Simulation summary

Task: estimate the r2SCAN result for MnRuP4 (P2/m).
Answer: volume per atom 14.0 Å^3/atom